Crystal	Space group	System	Functional	Remark	Result
As substituting for Si at the coincidence interface of tetragonal MoSi2(110) with N-terminated wurtzite AlN(000-1)	-	one solute atom per 0.71 nm², matched at 4:9 surface cells, rotated by 0.1°, AlN strained by -2.8% and -3.1%	PBEsol	the same calculation in r2SCAN missed its lab check; an idealized interface, with no sites tried inside the AlN; the conductor would break within itself first; the fracture surfaces are metastable	Rice-Wang change in work of separation per solute atom, solute on the MoSi<sub>2</sub> fracture surface (negative if embrittling) -1.20 eV
β-Si3N4(0001) with 6.0 NH2 and 6.0 NH per nm²	-	etch step (*N)2(*NH)Si(CH3) + H2O(g) → (*N)2(*NH)Si(OH) + CH4(g) (H2O replacing CH3), 1.50 nm² cell	HSE06-D3(BJ)//r²SCAN+rVV10	r2SCAN+rVV10 missed its lab check on barriers; a lower path may exist; the saddle may be that of another motion	activation energy from the adsorbed state 3.22 eV; ΔE‡ measured from the separated reactants 2.72 eV; E<sub>a</sub>,rev (from adsorbed products) 4.36 eV
ruthenium metal (Ru)	#194	Ge randomly substituted for Ru, 12.0 for every 100 atomic sites of the perfect crystal	PBEsol	-	density ρ 12.1 g/cm3; volume change relative to the perfect crystal with the same number of lattice sites (uncertainty at least 0.5 percentage points) 1.2 %
bond scission in Ta(CH<sub>3</sub>)<sub>2</sub>(NH<sub>2</sub>)Cl<sub>2</sub>* to give Ta(CH<sub>3</sub>)(NH<sub>2</sub>)Cl<sub>2</sub>* and CH<sub>3</sub>* on the N-terminated ε-TaN(10-11) slab	-	-	harmonic transition-state theory on RPBE//rev-vdW-DF2	-	log10 of the reverse reaction rate per site in s⁻¹ at unit coverages and 300 °C 1.1